Calculated properties

Within EV93, rhombohedral In2Al5P3As4 (space group R3m) (at 1 gigapascals) is found to have a calculated band gap of 1.30 eV. Ba2IrPtIn4 (space group Amm2) was studied in GGA-PBEsol, where its formation energy equals -0.54 eV/atom. orthorhombic RbLi2BrCl2 (space group Immm) (uniaxially strained by -1.6% along [010]) was studied in GGA-PBEsol, where its volume equals 23.7 Å³/atom. Within SOGGA11, tetragonal Sr2LaMn2O7 (space group I4mm) (alternating spin-up and spin-down (110) planes) is found to have a magnetic moment of 0.00 μB/atom. triclinic C6H3F5O3Se (space group P-1) (at 1 gigapascals) was studied in HSE06+D3(BJ), where its calculated band gap equals 4.74 eV. Within r²SCAN, AgCuZn4 (space group C2/m) is found to have a volume of 14.0 Å³/atom. Within SCAN+rVV10, hexagonal ordered WSe1.5Te0.5 (space group P-6m2) is found to have a hole mass (harmonic mean over directions) of 0.625 m_e. monoclinic InMoW2Se3 (space group P2_1/m) was studied in GGA-PBEsol, where its calculated band gap equals 0.00 eV. monoclinic Bi3SbS3 (space group P2_1/m) (under biaxial strain of +2% in the (100) plane, other dimensions fixed) was studied in LDA, where its calculated smallest direct gap equals 0.615 eV. tetragonal BaRhCoSn2 (space group P4/nmm) was studied in GGA-PBEsol, where its reflectance at 589 nm equals 53.10 %, its refractive index at 589 nm equals 2.482, its extinction coefficient at 589 nm equals 3.008, its refractive index at 193 nm equals 1.539 and its extinction coefficient at 193 nm equals 1.929. tetragonal TiCo2Ni (space group I-4m2) was studied in GGA-PBEsol, where its density of states within about 0.2 eV of the Fermi level equals 0.910 states/eV per atom, its mean Fermi velocity equals 2.389 10⁵ m/s, its spin polarisation near the Fermi level equals -52.48 % and its largest spin moment on one atom equals 1.150 μB. Within r²SCAN, rhombohedral TaNb3Mo3Al (space group R3) is found to have a formation energy of -0.15 eV/atom. Within GGA-PBEsol, trigonal BeCd5Te6 (space group P3m1) ((11-20) plane strained biaxially by -1.2%) is found to have a volume of 31.5 Å³/atom. trigonal HfCo2NiSi5 (space group P3m1) (uniaxially strained by +0.8% along [0001]) was studied in GGA-PBEsol, where its density of states within about 0.2 eV of the Fermi level equals 0.390 states/eV per atom, its energy relative to the unstrained cell equals 0.333 meV/atom and its uniaxial stress, positive in tension equals 1.301 GPa. monoclinic HfZrMo4O16 (space group C2/m) (uniaxially strained by +3% along [100]) was studied in GGA-PBEsol (remark: doubtful), where its hole mass (harmonic mean over directions) equals 3.005 m_e. monoclinic AgSi2As3 (space group Cc) was studied in r²SCAN, where its mean distance from the Si site to its 4 nearest neighbours equals 2.389 Å. Within HSE, Mg7S5SeTe (space group R3m) is found to have a calculated band gap of 2.22 eV. tetragonal TlInTe2 (space group I4/mcm) was studied in r²SCAN, where its elastic constant C33 equals 59.39 GPa, its elastic constant C44 equals 13.08 GPa, its Poisson's ratio (Hill average) equals 0.262, its longitudinal speed of sound in a polycrystal equals 2.406 km/s, its transverse speed of sound in a polycrystal equals 1.368 km/s and its elastic Debye temperature equals 139.6 K. Measurements on TlInTe2 (I4/mcm) find a Debye temperature of 148 K (TlSe type). CoCuO4 (space group I41md) (at 4 GPa) was studied in LDA, where its density of states within about 0.4 eV of the Fermi level equals 0.766 states/eV per atom, its spin polarisation near the Fermi level equals -10.13 % and its largest spin moment on one atom equals 0.860 μB. orthorhombic ordered Sr0.75Ca0.25O (space group Cmmm) was studied in r²SCAN, where its formation energy equals -3.05 eV/atom. trigonal Rb2LiCrI6 (space group P-3m1) ((0001) plane strained biaxially by -2.25%) was studied in HSE, where its calculated band gap equals 1.84 eV. C17H15NO4 (space group P1) (-2% biaxial strain in the (001) plane) was studied in rVV10, where its strain normal to the (001) plane equals 3.200 %. monoclinic NiAgCu2 (space group P2/m) was studied in SevenNet-0 (machine-learned potential), where its shear modulus (Hill average) equals 34.19 GPa, its Young's modulus (Hill average) equals 94.36 GPa, its Poisson's ratio (Hill average) equals 0.380, its longitudinal speed of sound in a polycrystal equals 4.378 km/s, its transverse speed of sound in a polycrystal equals 1.925 km/s and its elastic Debye temperature equals 273.7 K. orthorhombic Cu2CdSnSe4 (space group Aem2) was studied in r²SCAN, where its formation energy equals -0.38 eV/atom. A sheet of SnGeTe4 was studied in PBEsol+D3, where its work function equals 5.03 eV. Within rigid-ion Morse (force field), monoclinic Zn4SiGeO8 (space group C2/m) is found to have a bulk modulus of 185 GPa. Ca4MgTe5 (space group R-3m) (at 6 GPa) was studied in HSE, where its lattice constant a equals 4.276 Å, its lattice constant c equals 52.59 Å, its density equals 4.921 g/cm³, its mean distance to the nearest neighbour equals 3.011 Å, its shortest distance from Te to its first shell of neighbours equals 2.914 Å and its longest distance from Te to its first shell of neighbours equals 3.071 Å. Within MACE-MPA-0 (machine-learned potential), rhombohedral Hf5Ga2B3 (space group R-3m) is found to have a bulk modulus of 105 GPa. Within GGA-PBEsol, tetragonal Co6LiZnGa4 (space group I4/mmm) ((100) plane strained biaxially by -0.5%) is found to have a calculated band gap of 0.00 eV. Within r²SCAN, Zn2MoO4 (space group C2/c) (+1.2% uniaxial strain along [010]) is found to have a hole mass (harmonic mean over directions) of 0.373 m_e, an energy relative to the unstrained cell of 0.240 meV/atom and a uniaxial stress, positive in tension of 0.808 GPa. orthorhombic Sn2BiSbS5 (space group Cmc2_1) was studied in HSE, where its calculated smallest direct gap equals 1.024 eV. trigonal Co2In3 (space group P-3m1) was studied in PET-OMat-S (machine-learned potential), where its lowest optical phonon at the zone centre (negative if imaginary) equals 107.0 cm⁻¹.